Simulation summary

diamond (C), Os(C) defect, q = -1, S = 1/2, approximately C_3v symmetry by PBEsol on HSE06 geometries => N↑ − N↓ summed over all C atoms 0.80 electrons, N↑ − N↓ summed over all Os atoms 0.20 electrons
4H-SiC [P63mc], Mg on Si's site next to P on C's site, 4H polytype, charge +1, spin 1, on the quasi-cubic site of C and the quasi-cubic site of Si, about Cs symmetry by DD-PBE0 on HSE06 geometries => N↑ − N↓ summed over all C atoms 1.65 electrons, N↑ − N↓ summed over all Mg atoms 0.10 electrons, N↑ − N↓ summed over all P atoms 0.13 electrons, N↑ − N↓ summed over all Si atoms 0.12 electrons
ordered Hf₀.₅Zr₀.₅O₂ [Pc], C(O)–W(Hf) complex, ferroelectric orthorhombic phase with alternating (001) planes of Hf and Zr, q = -1, S = 1/2, at the O site neighboring 1 Hf and 2 Zr at 2.11 Å on average, near-C1 symmetry by r2SCAN on HSE06 geometries => N↑ − N↓ summed over all C atoms -0.06 electrons, N↑ − N↓ summed over all Hf atoms 0.01 electrons, N↑ − N↓ summed over all O atoms 0.21 electrons, N↑ − N↓ summed over all W atoms 0.79 electrons, N↑ − N↓ summed over all Zr atoms 0.04 electrons
baddeleyite (ZrO₂), C(O)–N(O) complex, net charge +2, electron spin 1/2, host O sites with 3 bonds to Zr averaging 2.09 Å and 3 averaging 2.09 Å, symmetry close to C1 by HSE => N↑ − N↓ summed over all C atoms 0.38 electrons, N↑ − N↓ summed over all N atoms 0.20 electrons, N↑ − N↓ summed over all O atoms 0.14 electrons, N↑ − N↓ summed over all Zr atoms 0.27 electrons
monoclinic Ga₂O₃, C(O)–Fe(Ga) complex, charge +3, spin 2, on the Ga site with 6 O at a mean 2.00 Å and the O site with 3 Ga at a mean 1.87 Å, about Cs symmetry by PBEsol on HSE06 geometries => N↑ − N↓ summed over all C atoms 0.00 electrons, N↑ − N↓ summed over all Fe atoms 3.44 electrons, N↑ − N↓ summed over all Ga atoms 0.09 electrons, N↑ − N↓ summed over all O atoms 0.47 electrons
β-Si₃N₄, C(Si)–Hf(Si) complex, q = -3, S = 1/2, approximately C1 symmetry by DD-PBE0 on HSE06 geometries => N↑ − N↓ summed over all C atoms 0.52 electrons, N↑ − N↓ summed over all Hf atoms 0.06 electrons, N↑ − N↓ summed over all N atoms 0.30 electrons, N↑ − N↓ summed over all Si atoms 0.12 electrons
cubic In₂O₃, C(O) defect, q = +3, S = 1/2, approximately C1 symmetry by DD-PBE0 on HSE06 geometries (remark: this charge is never the stable one) => N↑ − N↓ summed over all C atoms 0.07 electrons, N↑ − N↓ summed over all In atoms 0.51 electrons, N↑ − N↓ summed over all O atoms 0.43 electrons